At the DD-r2SCANH level, tetragonal ordered Hf0.5Zr0.5O2 in I-4m2 (under biaxial strain of -1.5% in the (001) plane) shows a computed band gap of 6.91 eV.
At the DFT-HSE06 level, Pb2Mn2S3Te in Pm shows a computed band gap of 2.02 eV.